Computed values

r2SCAN+U run on monoclinic CaNi₂(PO₄)₂ (space group C2/c) finished: stiffness coefficient c46 = 8.1 GPa
r2SCAN meta-GGA run on orthorhombic MnCo (space group Cmmm) finished: stiffness coefficient c11 = 235 GPa, stiffness coefficient c12 = 108 GPa, stiffness coefficient c13 = 123 GPa, stiffness coefficient c22 = 310 GPa, stiffness coefficient c23 = 34.4 GPa, stiffness coefficient c33 = 298 GPa